Simulation summary

magnesium cadmium oxide (Mg₂CdO₃) in Cc, no. 9; r²SCAN; elastic constant (C46) -21.3 GPa
C18H20Au2N8 in P-1; r2SCAN+rVV10; elastic constant (C24) 4.7 GPa; elastic constant (C25) -6.0 GPa; elastic constant (C26) -3.8 GPa; elastic constant (C34) 12.6 GPa; elastic constant (C35) -12.1 GPa; elastic constant (C36) -6.7 GPa
Ga2(SO4)(TeO3)(OH)2 in P21/m; r2SCAN+rVV10; elastic constant (C46) 1.5 GPa
rubidium hexafluoroplatinate(IV) (Rb₂PtF₆) in P3̄m1, no. 164; r²SCAN; elastic constant (C11) 56.0 GPa; elastic constant (C12) 21.1 GPa; elastic constant (C13) 18.6 GPa; elastic constant (C33) 40.8 GPa; elastic constant (C44) 13.9 GPa; elastic constant (C14) -3.0 GPa
Sm3FeGaS7 in P63; r²SCAN; elastic constant (C11) 105 GPa; elastic constant (C12) 42.7 GPa; elastic constant (C13) 48.3 GPa; elastic constant (C33) 93.5 GPa; elastic constant (C44) 35.5 GPa
gadolinium iridium indium oxide (Gd₁₆Ir₄In₄O) in F4̄3m, no. 216; r²SCAN; elastic constant (C11) 112 GPa; elastic constant (C12) 47.3 GPa; elastic constant (C44) 29.8 GPa
CaVMoO6 in Cc; r2SCAN+U; elastic constant (C11) 218 GPa; elastic constant (C12) 94.5 GPa; elastic constant (C13) 63.9 GPa; elastic constant (C22) 234 GPa; elastic constant (C23) 61.4 GPa; elastic constant (C33) 116 GPa
AsSe₂ in C2/m, no. 12; r2SCAN+rVV10; elastic constant (C46) -4.0 GPa
Ba₆Na₂O₁₅Si₄ in P2₁/c, no. 14; r²SCAN; elastic constant (C46) 3.7 GPa
Ho7Au2Te2 in C2/m; r²SCAN; elastic constant (C11) 122 GPa; elastic constant (C12) 43.9 GPa; elastic constant (C13) 40.7 GPa; elastic constant (C22) 99.4 GPa; elastic constant (C23) 45.0 GPa; elastic constant (C33) 111 GPa
titanium aluminum oxide (Ti₃AlO) in Cmcm, no. 63; r²SCAN; elastic constant (C44) 61.8 GPa; elastic constant (C55) 106 GPa; elastic constant (C66) 138 GPa
beta-antimony dioxide; r²SCAN; elastic constant (C46) -8.0 GPa
trirutile nickel(II) antimonate; r2SCAN+U; elastic constant (C11) 260 GPa; elastic constant (C12) 169 GPa; elastic constant (C13) 138 GPa; elastic constant (C33) 432 GPa; elastic constant (C44) 102 GPa; elastic constant (C66) 199 GPa
C₁₈H₁₂Dy₂O₁₄ in P1̄, no. 2; r2SCAN+rVV10; elastic constant (C44) 9.8 GPa; elastic constant (C55) 14.7 GPa; elastic constant (C66) 22.8 GPa; elastic constant (C14) 5.9 GPa; elastic constant (C15) -6.9 GPa; elastic constant (C16) -14.6 GPa
YIn2Sn in P4/mmm; r²SCAN; elastic constant (C11) 87.9 GPa; elastic constant (C12) 49.5 GPa; elastic constant (C13) 48.3 GPa; elastic constant (C33) 87.3 GPa; elastic constant (C44) 25.6 GPa; elastic constant (C66) 20.4 GPa
Sb₂Te in Cmcm, no. 63; r2SCAN+rVV10; elastic constant (C44) 5.9 GPa; elastic constant (C55) 9.7 GPa; elastic constant (C66) 10.2 GPa
potassium chromium arsenide (K₂Cr₃As₃) in Amm2, no. 38; r²SCAN; elastic constant (C11) 115 GPa; elastic constant (C12) 9.8 GPa; elastic constant (C13) 8.0 GPa; elastic constant (C22) 57.0 GPa; elastic constant (C23) 15.7 GPa; elastic constant (C33) 57.0 GPa
C₈H₉N₃O₂ in P1̄, no. 2; r2SCAN+rVV10; elastic constant (C11) 17.6 GPa; elastic constant (C12) 10.0 GPa; elastic constant (C13) 6.3 GPa; elastic constant (C22) 19.4 GPa; elastic constant (C23) 15.3 GPa; elastic constant (C33) 39.5 GPa
barium chromate(VI) (BaCrO₄) in P2₁/c, no. 14; r²SCAN; elastic constant (C46) -5.0 GPa
thallium actinium oxide (TlAcO₃) in P2₁/m, no. 11; r²SCAN; elastic constant (C46) -7.6 GPa
Ag₂InSSe₂ in Cc, no. 9; r2SCAN+rVV10; elastic constant (C46) -3.7 GPa
calcium tin oxide (CaSn₂O₄) in Imma, no. 74; r²SCAN; elastic constant (C11) 206 GPa; elastic constant (C12) 50.0 GPa; elastic constant (C13) 38.0 GPa; elastic constant (C22) 122 GPa; elastic constant (C23) 49.7 GPa; elastic constant (C33) 109 GPa
europium osmium boride (Eu₂Os₃B₅) in C2, no. 5; r²SCAN; elastic constant (C11) 263 GPa; elastic constant (C12) 73.8 GPa; elastic constant (C13) 106 GPa; elastic constant (C22) 364 GPa; elastic constant (C23) 110 GPa; elastic constant (C33) 329 GPa
La2ScZn in Imm2; r²SCAN; elastic constant (C11) 70.3 GPa; elastic constant (C12) 26.5 GPa; elastic constant (C13) 25.0 GPa; elastic constant (C22) 77.3 GPa; elastic constant (C23) 20.3 GPa; elastic constant (C33) 65.2 GPa